Calculated properties

According to DFT-r2SCAN, AgAu8Zn2 (C2/m, #12) has a ΔEf of -0.12 eV per atom.
At the r2SCAN+U shifted to the HSE06 gap level, Ni2Ti3V(PO4)6 (P1, #1) shows a computed absorption threshold measured from the band-gap energy of 0.00 eV, a direct-transition absorption onset at α = 10 × 10⁴ cm⁻¹ of 1.54 eV, an α_direct at λ = 589 nm of 0.00 per μm and an ideal PCE at 0.5 μm absorber thickness (direct transitions only) of 15.5 %.
At the DFT-r2SCAN level, Pd6Cu2Zn (C2/m, #12) shows an average QTAIM charge of Pd of -0.17 e, an average QTAIM charge of Cu of 0.25 e and an average QTAIM charge of Zn of 0.54 e.
According to DFT-HSE06, Ca7H12Cl2 (P-6, #174) has a computed bandgap energy of 4.83 eV.
According to DFT-r2SCAN, Ag2CoCr2S6 (C2/m) has a Js of 0.27 T and a spin polarisation P(EF) of 91 %.
At the r2SCAN+U+rVV10 level, Cs2NaNiBr6 (P-3m1, #164) shows a V/N of 31.4 A^3/atom.
At the DFT-r2SCAN level, Fe2RhPt (P4/mmm) shows an ε2^inter(0.5 eV) of 21, an ε2^inter(0.75 eV) of 30, an ε2^inter(1 eV) of 43, an ε2^inter(1.25 eV) of 47, an ε2^inter(1.5 eV) of 46 and an ε2^inter(2 eV) of 44.
According to DFT-r2SCAN, V4ZnGeC2 (P-6m2, #187) has an ωp of 2.82 eV, a √⟨v_F²⟩ of 2.50 ×10⁵ m/s, a ρλ of 18.1 ×10⁻¹⁶ Ω m², a minimum plasma energy ħω_p of 1.89 eV, a highest plasma frequency ωp in any direction of 3.19 eV and a figure of merit ρλ along the optimal transport axis of 14.7 ×10⁻¹⁶ Ω m².
At the DFT-HSE06 level, Fr2RbCoF6 (Immm) shows a max. abs. magnetic moment per Co atom (within atomic spheres) of 3.22 μ_B and a max. abs. magnetic moment per F atom (within atomic spheres) of 0.10 μ_B.
At the DFT-r2SCAN level, B2 TiCu (Pm-3m) shows a magnetization M of 0.49 μB per atom.
According to r2SCAN+rVV10, Rb2PmBiS4 (P2/m, #10) has a shortest Pm–S bond length of 2.84 Å, a shortest Bi–S bond length of 2.85 Å and a shortest Rb–S bond length of 3.30 Å.
According to DFT-r2SCAN, NbRu2Ir (P4/mmm, #123) (remark: metallic, and in good metals electrons carry most of the heat) has a B/G of 1.95, a longitudinal wave velocity of 6.10 km/s, a transverse sound velocity of 3.36 km/s, an average sound speed v_avg of 3.75 km/s, a Debye temp. of 457 K and an amorphous limit of the lattice thermal conductivity of 1.2 W m-1 K-1.
According to DFT-r2SCAN, La2Al2Ge (Cmcm, #63) (remark: metallic, and in good metals electrons carry most of the heat) has a B/G of 1.47, a longitudinal wave velocity of 4.96 km/s, a transverse sound velocity of 2.97 km/s, an average sound speed v_avg of 3.28 km/s, a Debye temp. of 330 K and an amorphous limit of the lattice thermal conductivity of 0.69 W m-1 K-1.
According to DFT-r2SCAN, CaMgPd2Ga2 (P-3m1) has a C11 of 158 GPa, a C12 of 71.2 GPa, a C13 of 41.3 GPa, a C33 of 82.9 GPa, a C44 of 25.4 GPa and a C14 of 11.4 GPa.
According to DFT-r2SCAN, La3PtSi3 (C2/m, #12) has a DOS at the Fermi level of 0.40 per eV per atom.
At the r2SCAN+rVV10 level, Ti2F13 (P-1, #2) shows a Js of 0.056 T and a spin polarisation P(EF) of -100 %.
According to DFT-r2SCAN, Ag3Ga2Al (Pmmn) has a gallium electric field gradient (Vzz) of -3.77 ×10²¹ V/m², a Ga-site field-gradient asymmetry parameter of 0.25, a Ga quadrupolar coupling magnitude of 15.6 MHz, a highest ν_NQR(Ga) of 7.87 MHz, an aluminum electric field gradient (Vzz) of -1.54 ×10²¹ V/m² and an Al-site field-gradient asymmetry parameter of 0.33.
At the r2SCAN+rVV10 level, Rb2KAs2Cl9 (P321, #150) shows a rubidium electric field gradient (Vzz) of -0.27 ×10²¹ V/m², a Rb-site field-gradient asymmetry parameter of 0.00, a Rb quadrupolar coupling magnitude of 0.869 MHz, a highest ν_NQR(Rb) of 0.435 MHz, a potassium electric field gradient (Vzz) of 0.59 ×10²¹ V/m² and a K-site field-gradient asymmetry parameter of 0.00.
At the r2SCAN+rVV10 level, K4NaCuAs2 (P6_3/mmc, #194) shows an ab-plane effective electron mass of 0.30 m_0 and an electron effective mass along c of 0.21 m_0.
According to r2SCAN+rVV10, Ca2ZnSb2 (Cmc2_1, #36) has an average QTAIM charge of Ca of 1.40 e, an average QTAIM charge of Zn of 0.17 e and an average QTAIM charge of Sb of -1.49 e.
At the DFT-r2SCAN level, LaIn2S4 (Cmcm, #63) shows a CIELAB lightness of 50, a color coordinate a* of 0.00, a b* value of -13 and a CIELAB chroma C* of 13.
According to DFT-r2SCAN, Li3Mg2PaSe6 (C2/m, #12) has an energy above the convex hull of 0.0 meV atom⁻¹, an E_coh per atom of 3.99 eV per atom, a D_calc of 5.00 g/cm3 and a formation energy E_f calculated with spin–orbit coupling (SOC) of -1.525 eV per atom.
According to DFT-r2SCAN, V12AuAl3 (Pmmm, #47) has an average QTAIM charge of V of 0.27 e, an average QTAIM charge of Au of -2.06 e and an average QTAIM charge of Al of -0.41 e.
At the DFT-HSE06 level, HgWO3F2 (P2_1/m, #11) shows a computed bandgap energy of 4.82 eV.
According to DFT-r2SCAN, MnPtCu2 (P4/mmm, #123) has a CIELAB lightness of 85, a color coordinate a* of -2, a b* value of 7 and a CIELAB chroma C* of 7.
According to r2SCAN+rVV10, LiPbInBr4 (P2_1/m, #11) has a shortest Li–Br bond length of 2.45 Å, a shortest Pb–Br bond length of 3.04 Å and a shortest In–Br bond length of 3.14 Å.
At the r2SCAN+U level, CaCuO2 (Cmcm, #63) shows an average QTAIM charge of Ca of 1.57 e, an average QTAIM charge of Cu of 1.05 e and an average QTAIM charge of O of -1.31 e.
According to DFT-r2SCAN, Y2Ni3RhSi4 (P-4m2, #115) has a rigidity modulus of 82.8 GPa, a modulus of elasticity of 211 GPa, a ν of 0.27, a D_calc of 6.31 g/cm3, a bulk modulus of 156 GPa and a universal anisotropy factor AU of 0.25.
At the DFT-r2SCAN level, ScNi3Al2 (P6/mmm, #191) shows a scandium electric field gradient (Vzz) of 1.37 ×10²¹ V/m², a Sc-site field-gradient asymmetry parameter of 0.00, a Sc quadrupolar coupling magnitude of 7.27 MHz, a highest ν_NQR(Sc) of 1.56 MHz, a nickel electric field gradient (Vzz) of 1.82 ×10²¹ V/m² and a Ni-site field-gradient asymmetry parameter of 0.66.
At the DFT-r2SCAN level, Rb2ZnGe (Cmcm, #63) shows an electron effective mass along the a axis of 0.43 m_0, an electron effective mass along c of 0.50 m_0 and an electron m* (∥ b) of 0.55 m_0.
At the r2SCAN+rVV10 level, Ba2Ag2Te3 (C2/m, #12) shows a C46 of -0.1 GPa.
According to DFT-r2SCAN, Sc3Ru3GaGe2 (P-62m, #189) has a V/N of 16.1 A^3/atom.